{"compound": "K3SmTb2O6", "space_group": "C2/m", "method": "r²SCAN", "remark": "4f levels left out", "energy above the hull (EAH) [meV per atom]": 2, "mass per unit volume [g cm⁻³]": 5.71}